Computed values

compound & system & method & remark & result \\
\hline
wet-etch step in which NH$_3$ in water breaks the Si–Si bond of the SiH$_3$-SiH$_3$ model of silicon & 3 additional explicit water molecules, 1 M etchant, direct pathway without adduct formation & ωB97M-V/SMD//B3LYP-D4 & this method missed its lab check & Gibbs energy of the first intermediate relative to the separated reactants, with the bond broken and a new group on the center, 25 °C 128.9 kJ mol⁻¹; ΔG of the second intermediate vs. separated reactants (bond broken, new group bound to the center, 25 °C) 108.9 kJ mol⁻¹; Gibbs free energy change at 25 °C from the separated reactants to the third transition state (2 H transfers) 111.5 kJ mol⁻¹ \\
the aqueous cleavage of the Ga-O bond of [Ga(OH)3-OSi(OH)3]⁻ (a cluster model of a silicate of Ga) by H3PO4 & 3 further explicit waters, etchant at 1 mol/L, a path on which the metal first binds the new group & PBE0-D3(BJ)/SMD//B3LYP-D4 & this method missed its lab check; includes the metal's uptake of water; the metal may hold too few waters; forms with a further bridge, which can be much lower, were left out & relative free energy ΔG of IM1 at 25 °C (bond still intact, new ligand other than water at the metal centre, separated reactants taken as zero) -52.9 kJ mol⁻¹; relative Gibbs energy of the post-reaction complex (25 °C, separated reactants as zero) -32.8 kJ mol⁻¹ \\
Al-O bond-breaking reaction in wet etching of Al silicate by aqueous NH$_3$ (cluster model Al(OH)$_2$(H$_2$O)-OSi(OH)$_3$) & with 3 extra explicit water molecules and 1 M etchant, route where the new group first attaches to the metal & r2SCAN-D4/SMD//B3LYP-D4 & this method missed its lab check; includes the metal's uptake of water; the metal may hold too few waters; forms with a further bridge, which can be much lower, were left out & relative free energy ΔG of IM1 at 25 °C (bond still intact, new ligand other than water at the metal centre, separated reactants taken as zero) -28.2 kJ mol⁻¹ \\
reaction of the HfO$_2$ model cluster Hf(OH)$_3$-OHf(OH)$_3$ with HF$_2$⁻ and NH$_4$⁺ in water that breaks the Hf–O bond & 1 M pre-complexed etchant, +3 explicit H2O, new metal-ligand bond forms first & LC-ωPBE-D3(BJ)/SMD//B3LYP-D4 & this method missed its lab check; includes the metal's uptake of water; the metal may hold too few waters; forms with a further bridge, which can be much lower, were left out & relative free energy ΔG of IM1 at 25 °C (bond still intact, new ligand other than water at the metal centre, separated reactants taken as zero) -166.4 kJ mol⁻¹; ΔG‡(TS2) with respect to the separated reactants for Hf–F bond formation at 25 °C -120.5 kJ mol⁻¹; free energy of intermediate 2, with the bond unbroken and a new non-aqua ligand on the metal centre, relative to the isolated reactants at 25 °C -177.9 kJ mol⁻¹; ΔG(TS3, Hf–O cleavage) vs. separated reactants at 25 °C -125.8 kJ mol⁻¹; relative Gibbs energy of the post-reaction complex (25 °C, separated reactants as zero) -162.5 kJ mol⁻¹ \\
oxidation of the Si-H bond of SiF$_3$-H by H$_2$O$_2$ in aqueous NH$_3$ & 3 extra waters included explicitly, relative to the preassociated etchant at 1 M, multistep oxidation path & PBE0-D3(BJ)/SMD//B3LYP-D4 & this method missed its lab check & ΔG(INT1, adduct) at 25 °C relative to separated reactants -15.5 kJ mol⁻¹; ΔG‡(TS2) with respect to the separated reactants for Si–O bond formation at 25 °C 1.0 kJ mol⁻¹; G$_{rel}$ of intermediate 2 (adduct, 25 °C, reference: reactants at infinite separation) -3.0 kJ mol⁻¹; Gibbs energy of the third transition state relative to the separated reactants (H-O forms, Si-H breaks, O-O breaks and H transfer, 25 °C) 42.3 kJ/mol; relative Gibbs energy of the post-reaction complex (25 °C, separated reactants as zero) -476.8 kJ mol⁻¹ \\